Calculated properties

1. low-density amorphous structure of InGaZnO4 at 5.24 grams per cubic centimetre, O atom (bonded to 1 In, 1 Ga and 2 Zn; 2.61 Å from the defect) at an O vacancy holding one H (charge -1; as H on metal; the missing O was bonded to 2 Ga and 1 Zn; nearest metals Ga at 1.4 Å, Ga at 1.4 Å, Zn at 1.9 Å, Ga at 3.8 Å and In at 3.8 Å): r2SCAN (remark: such values missed their lab check; a learned potential made the glass; metals trap two of the electrons, and in HSE06 such forms are almost never as stable as charge +1) ¹⁷O quadrupole coupling constant (C_Q) 2.44 MHz, EFG tensor asymmetry 0.29
2. monoclinic HfO2 in P21/c, monoclinic, tantalum replacing hafnium, +1 charge state, 1 × 10²⁰ defects per cm³, at 300 K within the relaxation time approximation, excluding scattering by free carriers: HSE06 (partly with r²SCAN force constants) + T-matrix and Boltzmann transport (remark: the same calculation in r2SCAN missed its lab check on dopants that give free carriers; the defect's scattering is probably a little low; the change in the bonds probably reaches beyond the atoms calculated; the host's anharmonic force constants fit less well than usual) 50% accumulation frequency of the lattice thermal conductivity 2.3 THz, phonon mean free path (MFP) at which cumulative κ reaches 50% of the total 41 nm
3. Si0.75Ge0.25(110)/SiO2 heterostructure with the Si0.75Ge0.25 epitaxially strained to Si, Si atom (bonded to 3 Si at 2.33 to 2.37 Å; 2.3 Å from the defect's centre; 2.6 Å into the Si0.75Ge0.25 from the interface) at a Si vacancy (charge -2; 4.5 Å into the Si0.75Ge0.25 from the interface) in a stack: PBEsol ΔSCF on HSE06 geometries (remark: atoms' shifts narrowly missed their lab check; one small model of the interface; the frozen core made Si's shifts 12% too large in test molecules) defect-induced shift in the Si 2p binding energy of the same atom -1.40 eV, Si 2p core-level shift in the initial-state approximation, with respect to the same atom in the absence of the defect -1.31 eV, final-state relaxation contribution to the Si 2p BE shift vs. the same atom with no defect -0.09 eV
4. gaseous RuF2⁻, anion of: ruthenium difluoride: ωB97M-V//ωB97X-D3(BJ) spin multiplicity of the lowest electronic state 4
5. surface reaction BHCl2_ads → BCl2_ads + H_ads on single-crystal Rh(111): harmonic transition-state theory on optB88-vdW//rev-vdW-DF2 (remark: the same calculation in rev-vdW-DF2 missed its lab check on barriers) log10(k_1/s⁻¹), forward step, T = 200 °C 13.0, log10(k_1/s⁻¹), forward step, T = 300 °C 13.1, log10(k_1/s⁻¹), forward step, T = 400 °C 13.1, common logarithm of the rate constant of the back reaction in s⁻¹ per site, at 300 °C and unit coverages 10.1, log10 of the reactive uptake coefficient per gas-surface collision at T = 300 °C 0.0
6. Al6Re in Cmcm, orthorhombic, exchange of a host Al atom with a neighboring Al vacancy, Al site 8f → equivalent site, d = 2.69 Å, fractional (Δx, Δy, Δz) = (0, 0, 0.3): r2SCAN (remark: not checked against measurements) migration energy E_m 0.50 eV
7. OH-terminated amorphous SiO2 (4.1 OH nm⁻²), tetrakis(dimethylamido)zirconium adsorbed, 1.45 nm² surface unit cell: transition-state theory on HSE06-D3(BJ)//r²SCAN+rVV10 (remark: not checked against measurements; one patch of a glass that a learned potential made; the slab has a lower form) Arrhenius desorption activation energy of the intact molecule at 250 °C 1.33 eV, common logarithm of k_des in s⁻¹ for the molecularly adsorbed species leaving intact at 150 °C 5.3, common logarithm of k_des in s⁻¹ for the molecularly adsorbed species leaving intact at 250 °C 8.3, common logarithm of k_des in s⁻¹ for the molecularly adsorbed species leaving intact at 350 °C 10.4, common logarithm of k_des in s⁻¹ for the molecularly adsorbed species leaving intact at 450 °C 11.8
8. rutile TiO2 with 2 Ce for Ti in 8 formula units, one quasi-random cell, stress-free, space group P1, the ideal rutile cell's axes a ≤ b: LDA (remark: not checked against measurements; the rutile cell is partly reconstructed; the cell is polar, so this may be a frozen ferroelectric's response; undoped rutile TiO2 comes out much too soft; includes local shifts around the defects) polarization estimated from nominal ionic charges 11.8 μC/cm²
9. LiLaGe2 in Pnma, r2SCAN structure, axes b < a < c: HSE06 + Boltzmann transport with a constant mean free path (remark: the same calculation in r2SCAN missed its lab check; so anisotropic that a polycrystal's value can lie far from the mean) ordinary R_H at 295 K (H ∥ a, low-field limit, negative if electron-like) -4.25 ×10⁻¹⁰ m³/C, ordinary Hall coefficient for B ∥ b and ω_cτ ≪ 1 at 295 K (R_H < 0 for electrons) -9.93 ×10⁻¹⁰ m³/C, ordinary weak-field Hall coefficient at 295 K with the field along the c axis (negative for electron-like carriers) 4.85 ×10⁻¹⁰ m³/C, ordinary R_H at 295 K (low-field limit, directional average, negative if electron-like) -3.11 ×10⁻¹⁰ m³/C
10. porous organosilicate glass (SiCOH) with a CH3:Si ratio of 2:3 (Si27C18O45H54 model), reaction Si-CH3 + H2O → Si-OH + CH4 of one molecule with one Si-CH3 bond, for one representative 1.84 Å Si–C bond, attacked Si coordinated by 3 O and 1 C, leaving C by 3 H and 1 Si, at 111°, 111° and 111° to the breaking bond: rev-vdW-DF2 on r²SCAN+rVV10 geometries (remark: not checked against measurements; the glass is a bond-switching model) reactant complex energy with respect to the isolated molecule and the empty glass -0.40 eV
11. reaction of [BF2(OH)2]⁻ with H2O in water to give [BF(OH)3]⁻ and HF, undissociated solutes at 1 mol L⁻¹ in pure water, no explicit solvent molecules: DLPNO-CCSD(T)/CBS//B3LYP-D4 plus ωB97M-V/SMD solvation (remark: ωB97M-V favors borates' fluorination far too much, to judge by measurements; the continuum hydrates HF too weakly) ΔG_rxn at 25 °C 53.7 kJ mol⁻¹
12. Al0.25Ga0.75N grown pseudomorphically on GaN(0001), N atom (bonded to 1 H at 1.01 Å and 3 Ga at 1.95 Å; bonded to the added H; 3.7 Å into the Al0.25Ga0.75N from the interface at the Ga face (0001) of GaN) at interstitial H (charge +1; 2.7 Å into the Al0.25Ga0.75N from the interface at the Ga face (0001) of GaN) in a stack: PBEsol ΔSCF on HSE06 geometries (remark: atoms' shifts narrowly missed their lab check; one small model of the interface; the alloy is an ordered stand-in) defect-induced shift in the N 1s binding energy of the same atom 1.12 eV, N 1s core-level shift in the initial-state approximation, with respect to the same atom in the absence of the defect 0.84 eV, final-state relaxation contribution to the N 1s BE shift vs. the same atom with no defect 0.28 eV
13. fragmentation of an isolated InH3(NH3) molecule into InH3⁻ and NH3 upon electron attachment: B2GP-PLYP-D3(BJ)//ωB97X-D3(BJ) (remark: not checked against measurements) thermodynamic energy threshold E_thr at 0 K 0.25 eV
14. diamond cubic Si in Fd-3m, cubic, substitutional tantalum, off-centre Ta configuration with q = +1, phonon–electron scattering omitted: HSE06 (partly with r²SCAN force constants) + T-matrix and Boltzmann transport (remark: the same calculation in r2SCAN missed its lab check on dopants that give free carriers; from a small supercell, whose images affect the defect strongly) critical defect density n_c for a 10% loss of lattice thermal conductivity (LTC) at 300 K 1.1e+18 per cm³, critical defect density n_c for a 50% loss of lattice thermal conductivity (LTC) at 300 K 2.5e+19 per cm³
15. NiAl in Pm-3m, cubic, C–C complex, with each C sitting off-centre in its own Ni vacancy,, CsCl prototype, 108-site cell, d(C–C) = 2.97 Å vs 4.05 Å between their ideal sites, 2 host neighbors in common, each C in 1 Ni + 4 Al coordination: r2SCAN relaxation volume change ΔV_rel on pairing 0.3 Å³, greatest distance moved by a host atom 0.25 angstrom, net Bader charge of carbon -2.38 e, closest C-Ni contact 1.94 angstrom, off-center displacement of C 1.16 angstrom
16. a-Si3N4 with 4.3 NH2/nm² and 4.3 NH/nm², reaction N-H* + Hf(NMe2)4 → N-Hf(NMe2)3* + HNMe2 (Hf(NMe2)4 = tetrakis(dimethylamido)hafnium) at a full inhibitor layer of trichloro(propyl)silane (bound by Si(nPr)Cl3 + H* → SiC3H7Cl2* + HCl; 2.6 per nm²), less one molecule per cell,, 1.16 nm² supercell, gas pressure 10 Pa: transition-state theory on rev-vdW-DF2//r²SCAN+rVV10 (remark: not checked against measurements; its edge-sharing tetrahedra may be unusually reactive; one patch of a glass that a learned potential made; the slab has a lower form; with estimated vibrations) log10 of the net rate per site in s⁻¹ at 150 °C, ignoring competing reactions -17.0, log10 of the net rate per site in s⁻¹ at 250 °C, ignoring competing reactions -15.0, log10 of the net rate per site in s⁻¹ at 350 °C, ignoring competing reactions -13.7
17. Zn-site-doped ZnO (P63mc, [Ge]/([Ge]+[Zn]) = 2.78%, N_Ge = 1.2×10²¹ cm⁻³), non-SOC calculation, ordered array of neutral impurities, host at its undoped r2SCAN lattice constants: TASK on r²SCAN geometries (remark: not checked against measurements) Fermi level relative to the conduction band minimum of the undoped host at the same electron concentration with a jellium background 1.641 eV
18. surface dissociation step AlH(CH3)2Cl* + * → AlH(CH3)2* + Cl* on Al/Ir-terminated IrAl(110): rev-vdW-DF2 (remark: this method puts whole depositions too far uphill; a bond is so stretched that an adsorbate may be little more than its pieces) surface reaction energy ΔE, each adsorbate in its own cell 0.23 eV
19. gas-phase dissociation Hf(NMe2)2(NEtMe)⁻ → Hf(NMe2)2⁻ + NEtMe: ωB97M-V//ωB97X-D3(BJ) (remark: not checked against measurements; more diffuse functions might bind the anion more) E_diss at 0 K 3.82 eV
20. a shorted capacitor of tetragonal (P4mm) BaTiO3 (001) between Al(001) electrodes, 17 cation planes thick, ending in BaO, fcc Al strained to fit the film, abrupt single-domain model: r²SCAN+rVV10 (remark: not checked against measurements; an electrode reconstructed; carriers spilled into the film in r2SCAN+rVV10, so barriers and fields reflect a pinned band edge, not the interface) zero-field P_⊥ of the film-center structure 8.9 μC/cm²
21. wurtzite GaN in P63mc, interstitial Mn: r2SCAN nearest-neighbour distance d_NN of Mn (neighbour: N), charge +3 1.93 angstrom, nearest-neighbour distance d_NN of Mn (neighbour: N), charge +2 2.01 angstrom, nearest-neighbour distance d_NN of Mn (neighbour: N), charge +1 1.93 angstrom, nearest-neighbour distance d_NN of Mn (neighbour: N), charge 0 1.91 angstrom
22. cubic SrTiO3, boron replacing titanium, each chemical potential set to the energy per atom of the pure element: r²SCAN with HSE06 band edges (remark: not checked against measurements) ΔH_f (E_F = E_VBM + E_g/2) 5.07 eV, defect charge state q (E_F at midgap) -1 e
23. MoP in P-6m2, free-standing 0.56 nm thick (10-10) film, 4 atomic layers, unlike faces with the top one P-terminated, 300 K, current along [1-210]: RPBE on rescaled r²SCAN geometries (remark: not checked against measurements) ballistic conductance per unit width for a Fermi level shift of -0.2 eV 4.36 G₀/nm, ballistic conductance per unit width for a Fermi level shift of -0.1 eV 3.83 G₀/nm, ballistic conductance per unit width for a Fermi level shift of +0.1 eV 3.84 G₀/nm, ballistic conductance per unit width for a Fermi level shift of +0.2 eV 4.33 G₀/nm
24. surface reaction CH2CHC(O)CHC_ads → CHCHC(O)CHC_ads + H_ads on single-crystal Ru(0001): harmonic transition-state theory on r²SCAN+rVV10//rev-vdW-DF2 (remark: the same calculation in rev-vdW-DF2 missed its lab check on barriers) log10(k_1/s⁻¹), forward step, T = 200 °C 9.7, log10(k_1/s⁻¹), forward step, T = 300 °C 10.2, log10(k_1/s⁻¹), forward step, T = 400 °C 10.6, common logarithm of the rate constant of the back reaction in s⁻¹ per site, at 300 °C and unit coverages 6.8
25. amorphous multicomponent oxide with In, Ga and Zn cations in a mole ratio of 2:1:2, Ga atom (bonded to 4 O; 3.10 Å from the defect) at interstitial H (charge -1; as a hydroxyl; nearest metals Zn at 2.5 Å, In at 2.6 Å, Ga at 2.6 Å, Zn at 2.6 Å and Zn at 2.7 Å): r2SCAN (remark: such values missed their lab check; a learned potential made the glass; it may ionize in a larger cell; metals trap two of the electrons, and in HSE06 such forms are almost never as stable as charge +1; the sign means little, as η is near 1) ⁷¹Ga quadrupolar coupling constant C_Q -13.6 MHz, EFG tensor asymmetry 0.90
26. 4H-SiC in P63mc, Ge on Si's site, on the 2b site with 4 C neighbours at a mean 1.89 Å: HSE06 single stable charge state of the dopant 0.00 e
27. gas-phase dissociative attachment (e + Mo(NH2)2 → NH2⁻ + Mo(NH2)): CCSD(T)//ωB97X-D3(BJ) (remark: not checked against measurements; a structure keeps a stray imaginary mode) thermodynamic energy threshold E_thr at 0 K 2.97 eV
28. *AlBrCl3 → *AlBrCl2 + *Cl on Al3Ta(110) (Al-terminated): RPBE//rev-vdW-DF2 (remark: this method puts whole depositions too far uphill) surface reaction energy ΔE, each adsorbate in its own cell -0.34 eV
29. ZrNiSb in Pnma, orthorhombic, r2SCAN-relaxed structure, b < a < c: LAK + Boltzmann transport with a constant mean free path (remark: not checked against measurements) [ρ(B) − ρ(0)]/ρ(0) (orbital, B ⊥ J, mean of three axes, Bλ = 100 T nm) 1.4 %, [ρ(B) − ρ(0)]/ρ(0) (orbital, B ⊥ J, mean of three axes, Bλ = 1000 T nm) 41 %, orbital contribution to the longitudinal magnetoresistance at Bλ = 100 T nm, averaged over x, y and z 0.81 %, orbital contribution to the longitudinal magnetoresistance at Bλ = 1000 T nm, averaged over x, y and z 23 %
30. BaRu3Sn6 in Cmcm, orthorhombic, r2SCAN-optimized geometry with lattice parameters c < a < b: HSE06 ballistic conductance per unit area across the (001) plane 0.296 ×10¹⁵ S/m², ballistic conductance per unit area across the (100) plane 0.180 ×10¹⁵ S/m², ballistic conductance per unit area across the (010) plane 0.0550 ×10¹⁵ S/m², ballistic conductance per unit area across the (110) plane 0.174 ×10¹⁵ S/m², ballistic conductance per unit area across the (101) plane 0.280 ×10¹⁵ S/m², ballistic conductance per unit area across the (011) plane 0.292 ×10¹⁵ S/m²
31. rutile TiO2 with 1 Ba_Ti and 1 V_O per 16-f.u. cell, energetically most favorable arrangement found, no external stress, P1 space group, axes of the rutile parent cell with a ≤ b, single-domain fixed-cell response at 0 K: PBEsol (remark: the same calculation in r2SCAN+rVV10 missed its lab check; the rutile cell is partly reconstructed; the rutile cell can't hold a distortion that may lower it; the cell is polar, so this may be a frozen ferroelectric's response; undoped rutile TiO2 comes out much too soft) ΔD/(ε_0 ΔE) along c between E = ±1 MV/cm 82.8, P(1 MV/cm) − P(0) along c in the stiffer sense 7.15 μC/cm², stored energy density at 1 MV/cm along c (stiffer field polarity) 3.56 J/cm³, P(1 MV/cm) − P(0) along c in the softer sense 7.34 μC/cm², capacitive energy density at a c-axis field of 1 MV/cm (dielectrically softer polarity) 3.70 J/cm³
32. clean GaAs(001)-β2(2×4), reaction Ga(C2H5)3(g) → Ga(C2H5)2* + C2H5* (dissociative adsorption; Ga(C2H5)2 goes to the As atom and C2H5 to the Ga atom) at a threefold atom at the trench's edge and the dimer atom that it bears (bare Ga and bare As), 2.55 nm² cell: HSE06-D3(BJ)//r²SCAN+rVV10 (remark: not checked against measurements) adsorption energy prior to reaction, negative for binding -1.30 eV, reaction energy relative to the separated reactants -1.95 eV